Computed values

CH3I* on Si-terminated NbSi2(10-12) by optB88-vdW//rev-vdW-DF2 (remark: the same calculation in rev-vdW-DF2 missed its lab check) -> E_ads (negative if bound) -0.69 eV, formation energy w.r.t. CH4(g) + HI(g) + H2(g) -0.06 eV
a-InGaZnO (In:Ga:Zn = 4:1:1), In atom (neighbours O at 2.08, 2.11, 2.12, 2.16 and 2.18 Å; nearest metal In at 3.09 Å; 2.73 Å from the defect) at interstitial H (charge 0; as H on metal; nearest metals Zn at 1.7 Å, In at 2.7 Å, In at 2.7 Å, In at 2.8 Å and In at 3.0 Å) by r²SCAN (remark: a learned potential made the glass; this form is never the stable one in HSE06) -> atomic s spin population ρs in the PAW sphere -0.002 electrons, p-orbital spin population in the atom's PAW sphere -0.002 electrons, local d spin magnetization in the PAW sphere 0.000 electrons
surface reaction NH2_ads → NH_ads + H_ads on single-crystal Ir(111) by harmonic transition-state theory on optB88-vdW//rev-vdW-DF2 (remark: the same calculation in rev-vdW-DF2 missed its lab check on barriers) -> log10(kf/s⁻¹) at 200 °C 3.2, log10(kf/s⁻¹) at 300 °C 5.0, log10(kf/s⁻¹) at 400 °C 6.2, log10 kb (s⁻¹ per site, unit coverages) at 300 °C 2.0
wurtzite Al0.67Sc0.33N with Ga on 8.33% of the cation sites, (0001) film at -3% biaxial strain, one quasi-random Al28Sc16Ga4N48 cell, uniform polarization reversal through the layered hexagonal structure by HSE06 on r2SCAN+rVV10 geometries (remark: not checked against measurements) -> polarization switching barrier 475.9 meV per formula unit
monoclinic gallium oxide, hydrogen–iron complex (H_i–Fe_Ga), charge +1, at a 6-fold site of Ga, Cs symmetry, local vibrational mode: the highest of 3, mainly a stretch of O-H by r²SCAN (remark: rough, as the stretch pulls hard on its neighbours) -> harmonic vibrational wavenumber 2113 1/cm, harmonic vibrational frequency of the deuterated defect (H → D) 1560 1/cm, harmonic vibrational frequency with ¹⁸O substituted for ¹⁶O at an O site 1.06 Å from the defect H atom 2104 1/cm
bulk Ge (Fd-3m) containing Ga_Ge defects at a site fraction of 1.56% (6.8×10²⁰ cm⁻³), neutral dopants in a periodic supercell, undoped r2SCAN lattice parameters, without SOC, CBM taken at L by TASK on r2SCAN geometries (remark: the same calculation in HSE06 missed its lab check) -> increase in the optical gap ΔEg,opt (undoped host, equal hole density in jellium) 0.678 eV, hole optical effective mass (undoped host, same hole concentration, jellium background) 0.268 m_e, unscreened ħω_p (undoped host, same hole concentration in jellium) 1.87 eV
clean (110) surface of tungsten, reaction Hf(NEtMe)4 → C12H31HfN4* + H* (by C-H scission; Hf(NEtMe)4 = tetrakis(ethylmethylamido)hafnium) at a full inhibitor layer of (dimethylamino)trimethylsilane (bound by SiMe3(NMe2) → SiC5H14N* + ½ H2; 2.0 per nm²), less one molecule per cell,, 1.48 nm² supercell, gas pressure 10 Pa by transition-state theory on optB88-vdW//r2SCAN+rVV10 (remark: not checked against measurements; with estimated vibrations) -> log10 of the net turnover frequency in s⁻¹ at 150 °C, neglecting competing reactions 4.1, log10 of the net turnover frequency in s⁻¹ at 250 °C, neglecting competing reactions 4.1, log10 of the net turnover frequency in s⁻¹ at 350 °C, neglecting competing reactions 4.0
indium gallium zinc oxide (R3m), substitutional chromium impurity at the zinc site (CrZn), ordered cell, q = +2, 2 unpaired spins, no phonon-electron scattering, n_def = 1e20 cm⁻³, isotropic average by PBEsol (partly with r2SCAN force constants) + T-matrix and Boltzmann transport (remark: the same calculation in r2SCAN missed its lab check on dopants that give free carriers; the defect's scattering is probably a little low; leaves out scattering by the defect's spin or reorientation; the real, disordered material conducts heat much less well) -> lattice thermal conductivity κL at 300 K including only the force-constant perturbation of the defect 19.9 W/(m K)
gaseous ReCl, name: rhenium monochloride by r2SCAN-D4//ωB97X-D3(BJ) (remark: not checked against measurements; includes a large, rough spin-orbit shift; a ground state's spin is unsure) -> IP_vert 7.68 eV, IP_ad 7.66 eV, vertical electron affinity 1.37 eV, EA_ad 1.59 eV
surface reaction CCHCHC_ads → CCHCC_ads + H_ads on single-crystal Rh(211) by rev-vdW-DF2 -> C-H bond length in the transition state (breaking bond) 1.64 Å, TS imaginary mode frequency with a frozen slab (absolute value) 794 1/cm, Q_ads^TS (Bader, net) -0.86 e, zero-point energy contribution to the forward activation barrier -0.21 eV
hexagonal wurtzite Al0.75Sc0.25N with a cation-site Ca fraction of 4.17% and an anion-site O fraction of 4.17%, fully relaxed Al34Sc12Ca2N46O2 supercell, one special quasi-random structure by HSE (remark: not checked against measurements) -> a-axis length 3.248 Å, c-axis lattice constant 5.008 Å
H transfer from adsorbed NH2 to the Ni/Si-terminated NiSi(010) surface (unit cell with b < a < c) to give NH* and H* by r2SCAN+rVV10//rev-vdW-DF2 (remark: the same calculation in rev-vdW-DF2 missed its lab check) -> activation barrier relative to the adsorbed reactant 1.17 eV
In-Zn-O in the amorphous phase (In:Zn at. ratio 1:3), O atom (bonded to 1 In and 3 Zn at 1.90 to 2.22 Å), no defects, quench #2 by r2SCAN with semicore states (remark: such values missed their lab check; a learned potential made the glass) -> ¹⁷O quadrupolar coupling constant C_Q 3.31 MHz
the aqueous cleavage of the Si-O bond of Si(OH)3-OTi(OH)3 (a cluster model of a silicate of Ti) by HF with H3O⁺, 3 further explicit waters, etchant at 1 mol/L, its parts already together, associative path by PBE0-D3(BJ)/SMD//B3LYP-D4 (remark: this method missed its lab check; the metal has fewer neighbors than in many solids, so may react far more easily than its film; the metal may hold too few waters; forms with a further bridge, which can be much lower, were left out) -> overall free-energy barrier ΔG‡ (25 °C, largest climb from the reactants or any earlier minimum) 42.5 kJ mol⁻¹, log10 of the per-bond transition state theory rate in s⁻¹ at 25 °C with 1 M preformed etchant complex 5.3
Al0.25Ga0.75N(0001)–Al2O3 interface structure, O atom (bonded to 3 Al at 1.78 to 2.00 Å; 6.4 Å from the defect's centre; 5.0 Å into the amorphous Al2O3 from the interface at the Ga face (0001) of Al0.25Ga0.75N) at an O vacancy (charge 0; 3.2 Å into the amorphous Al2O3 from the interface at the N face (000-1) of Al0.25Ga0.75N) in a stack by PBEsol ΔSCF on HSE06 geometries (remark: atoms' shifts narrowly missed their lab check; one small model of the interface; the glass has partly ordered) -> O 1s BE shift (reference: mean peak position inside the amorphous Al2O3, defect absent) -0.32 eV, initial-state contribution to the O 1s core-level shift relative to the mean line position inside defect-free amorphous Al2O3 -0.32 eV, core-hole relaxation contribution to the O 1s chemical shift vs. the defect-free a-Al2O3 interior average 0.00 eV
Ga-Zn-O in the amorphous phase (Ga:Zn at. ratio 1:5), O atom (neighbours Zn at 1.92 Å (which has 3 O), Zn at 1.97 Å (4 O), Zn at 2.13 Å (4 O), Zn at 2.18 Å (5 O); 2.4 Å from the defect) at an O vacancy (charge +1; the missing O was bonded to 1 Ga and 2 Zn; nearest metals Ga at 1.8 Å, Zn at 1.8 Å, Zn at 1.8 Å, Zn at 3.1 Å and Zn at 3.4 Å) by HSE06 on r2SCAN geometries (remark: a learned potential made the glass; this form is never the stable one in HSE06) -> atomic s spin population ρs in the PAW sphere 0.006 electrons, p-orbital spin population in the atom's PAW sphere 0.049 electrons
monoclinic zirconia (P21/c), substitutional chlorine impurity at the oxygen site (ClO), charge +2, spin 1/2, on the O site with 3 Zr at a mean 2.09 Å, about C1 symmetry, nucleus: O with 3 Zr at 2.06 to 2.15 Å, 2.66 Å from the atom with the most spin by DD-PBE0 on HSE06 geometries (remark: this charge is never the stable one) -> isotropic hyperfine interaction with the oxygen-17 nucleus -4.28 MHz, oxygen-17 anisotropic hyperfine constant b, defined by A∥ = a + 2b -5.87 MHz, eQV_zz/h at the ¹⁷O nucleus 0.56 MHz, net spin within the atom's Voronoi cell 0.032 electrons
AlN(0001), with three F for every four top Al atoms, top Al atom (originally bonded to 3 N and 3 F) carrying 1 Cl (the surface has 1 F fewer), periodic surface cell, 1.33 nm² in area by r2SCAN+rVV10 (remark: the polar slab has an unscreened field) -> Bader atomic charge of Al 2.49 e, outward movement of the Al atom -0.21 Å, shortest Al-surface bond distance, d_min 1.86 Å, number of remaining Al–surface bonds 3
unsupported 8-cation-layer (110) slab cleaved from ferroelectric o-HfO2 (Pca21), polar axis [001], H2O-covered surfaces (3 H2O/36 Å² each) by LDA on r2SCAN+rVV10 geometries (remark: not checked against measurements) -> E − E_ref (ref.: bulk monoclinic P21/c with isolated H2O at 0 K) -162.4 meV per cation, E_rel of the parent crystal (reference: bulk monoclinic P21/c) 48.6 meV per cation
Al in place of one Cu atom 1.0 Å below the Al-terminated θ-CuAl2(001) surface by RPBE on rescaled rev-vdW-DF2 geometries (remark: the same calculation in rev-vdW-DF2 missed its lab check on pure metals; run without spin, though it may be magnetic) -> Al_Cu defect formation energy with chemical potentials from solid Al and solid Cu 0.66 eV, seg. energy (ref. like site at depth 3.5 Å, negative favors this site) -0.17 eV
hcp Ru(0001) / ~20 Å melt-quenched TaN / hcp Ru(0001) junction, 3 small samples computed, value for the lowest in energy, bottom layer written first and top layer last, close-packed atomic rows parallel by PBEsol + Landauer transport (remark: the same calculation in r2SCAN missed its lab check on sharp joins of pure metals; a learned potential made the glass) -> areal resistance 6.38 fΩ m², mean probability of electron backscattering at the interface 91.5 %, Landauer conductance per unit area 0.1433 ×10¹⁵ S/m²
amorphous WO3 with 4.1 OH per nm² (a model of tungsten's native oxide), reaction [C4H12NSi]H* + MoCl5 → [C4H12NSi]MoCl4* + HCl at a full inhibitor layer of bis(dimethylamino)dimethylsilane (bound by SiMe2(NMe2)2 + 2 H* → SiC4H13N* + C2H7N; 2.0 per nm²), less one molecule per cell,, 1.46 nm² cell, gas at 10 Pa by transition-state theory on rev-vdW-DF2//r2SCAN+rVV10 (remark: not checked against measurements; from a constrained structure, not a true saddle; one patch of a glass that a learned potential made; with estimated vibrations) -> log10 of the net turnover frequency in s⁻¹ at 250 °C, neglecting competing reactions -20.1, log10 of the net turnover frequency in s⁻¹ at 400 °C, neglecting competing reactions -14.7, log10 of the net turnover frequency in s⁻¹ at 550 °C, neglecting competing reactions -12.0
Nb adatom on free-standing DV-graphene by HSE06+rVV10 on r2SCAN+rVV10 geometries (remark: not checked against measurements; leaving the opening costs more) -> trans-sheet penetration energy barrier measured from the as-landed position 2.20 eV
a-Al2O3 with a surface OH coverage of 7.2 per nm², reaction C4H11Si* + H* → C4H10 + H2Si* at a full inhibitor layer of butylsilane (bound by SiH3(nBu) + H* → SiC4H11* + H2; 2.7 per nm²), 1.11 nm² of surface per supercell by transition-state theory on rev-vdW-DF2//r2SCAN+rVV10 (remark: r2SCAN+rVV10 missed its lab check on layers' densities and losses; one patch of a glass that a learned potential made; the slab has a lower form; with estimated vibrations) -> base-10 logarithm of the forward rate constant in s⁻¹ at 250 °C -2.2
the reaction Si3H8* → SiH3SiH2* + SiH3* on Si-terminated hexagonal MoSi2(10-11) by RPBE//rev-vdW-DF2 (remark: not checked against measurements; a bond is so stretched that an adsorbate may be little more than its pieces) -> energy of reaction with all species adsorbed separately -0.76 eV
OsOF3⁺ + F + 2e⁻ channel in electron ionization of gaseous OsOF4 by r2SCAN-D4//ωB97X-D3(BJ) (remark: not checked against measurements) -> thermodynamic threshold (T = 0 K) 14.16 eV
5-atom tungsten nucleus on the surface of monolayer MoSe2, lowest-energy flat-lying configuration by r2SCAN+rVV10 -> shortest W-W distance in the cluster 2.28 Å, min. distance to a surface selenium atom 2.47 Å, total Bader charge of the cluster 1.04 e, net Hirshfeld spin moment of the cluster 0.3 μ_B, adhesion energy relative to the free cluster frozen in its supported geometry (positive = bound) 4.76 eV
Mo in place of one Ti atom 1.3 Å below the Al-terminated Al3Ti(110) surface by r2SCAN+rVV10 on rescaled rev-vdW-DF2 geometries (remark: the same calculation in rev-vdW-DF2 missed its lab check on pure metals) -> Mo_Ti defect formation energy with chemical potentials from solid Mo and solid Ti 0.05 eV, seg. energy (ref. like site at depth 4.0 Å, negative favors this site) -0.05 eV
Si(111), with one CH3 on each top Si atom, etch step (*Si)3Si(CH3) + HF(g) → (*Si)2SiF(CH3) + *SiH (HF breaking the Si-Si back bond), 1.15 nm² cell by RPBE//r2SCAN+rVV10 (remark: r2SCAN+rVV10 missed its lab check on barriers; a lower path may exist) -> barrier height ΔE‡ above the adsorbed pre-reaction complex 2.76 eV, relative TS energy (separated reactants = 0) 2.74 eV, backward barrier 1.96 eV
NiAl (Pm-3m), free-standing 1.82 nm thick (110) film, 9 atomic layers by r²SCAN (remark: not checked against measurements) -> energy per atom relative to the bulk crystal at 0 K 0.143 eV per atom, (E − E_bulk)/A at 0 K (A the nominal surface area) 1.79 J/m2
amorphous In-Ga-Zn oxide (In:Ga:Zn = 4:2:3), O atom (bonded to 1 In and 3 Zn; 3.53 Å from the defect) at interstitial H (charge -1; as a hydroxyl; nearest metals In at 2.6 Å, In at 2.7 Å, In at 2.8 Å, In at 2.8 Å and Zn at 3.1 Å) by r²SCAN (remark: such values missed their lab check; a learned potential made the glass; it may ionize in a larger cell; metals trap two of the electrons, and in HSE06 such forms are almost never as stable as charge +1; includes a lasting rearrangement of the glass) -> ¹⁷O quadrupolar coupling constant C_Q 3.06 MHz, electric-field-gradient (EFG) asymmetry η 0.34
Y,Ta-codoped polar orthorhombic HfO2 (Pca2₁) with 3.12% Y and 3.12% Ta on the cation sites, zero stress, one Hf30YTaO64 SQS supercell, coherent switching path through the t-phase by HSE06 on r2SCAN+rVV10 geometries (remark: not checked against measurements) -> polarization switching barrier 72.2 meV per formula unit